First-principles data

Within r²SCAN on HSE06 geometries, a Sr$_{\mathrm{Al}}$ center in wurtzite aluminum nitride in P6$_3$mc, no. 186 (charge +2, spin 3/2, about Cs symmetry, nucleus: Al with 4 N at 1.84 to 1.91 Å, 1.91 Å from the atom with the most spin, mean of 4 alike) (remark: the ground state is unsure; the isotropic part lacks core polarization) is found to have an isotropic hyperfine parameter a for ²⁷Al of -8.49 MHz and an axial part b of the aluminum-27 hyperfine interaction (A∥ = A$_{iso}$ + 2b) of 0.19 MHz.

The recoil ejection of HfCl from the surface of aminated monoclinic HfO2(001), with 3.8 bridging NH2 and 3.8 bridging OH per nm², then modified (NH2 replaced by Cl: 3.8 per nm²) (whole HfCl group kicked away from the surface along its normal, ligands shared with neighbours included, 5 Hf-O and 1 Cl-Hf surface bonds, Hf 2.26 Å below the topmost atom, 1.06 nm² slab cell at 0 K) was studied in r²SCAN molecular dynamics (remark: not checked against measurements), where its estimated outward kinetic energy of the ejected HfClO(OH) after a recoil of 16.96 eV equals 3.26 eV and its estimated outward kinetic energy of the ejected HfClO(OH) after a recoil of 28.27 eV equals 14.48 eV.

Within transition-state theory on rev-vdW-DF2//r²SCAN+rVV10, the etch step (*Ge)SiBr3 + HF(g) → *GeH + SiBr3F(g) (HF breaking the last Si-Ge back bond) on (111) surface of germanium with every outermost atom terminated by a single hydrogen atom (in-plane cell area of 1.25 nm²) (remark: r2SCAN+rVV10 missed its lab check on barriers) is found to have a log₁₀[r(1 Torr, 25 °C)/s⁻¹] for reaction from the gas phase (r per free site) of -22.2, a log₁₀[r(1 Torr, 250 °C)/s⁻¹] for reaction from the gas phase (r per free site) of -11.6, a log₁₀[r(1 Torr, 600 °C)/s⁻¹] for reaction from the gas phase (r per free site) of -5.8, a log10(k/s⁻¹) for barrier crossing from the adsorbed state at 25 °C of -16.3 and a log10(k/s⁻¹) for barrier crossing from the adsorbed state at 250 °C of -4.5.

A C-site vacancy next to vanadium on the Si site in 4H-silicon carbide (4H polytype, charge -2, spin 1/2, on the hexagonal site of C and the quasi-cubic site of Si, about Cs symmetry, nucleus: Si with 4 C at 1.85 to 1.90 Å, 2.99 Å from the atom with the most spin, mean of 2 alike) was studied in DD-PBE0 on HSE06 geometries (remark: the isotropic part lacks core polarization), where its ²⁹Si isotropic hyperfine coupling constant equals -23.2 MHz and its axial component b of the ²⁹Si hyperfine tensor (A∥ = a + 2b) equals -0.86 MHz.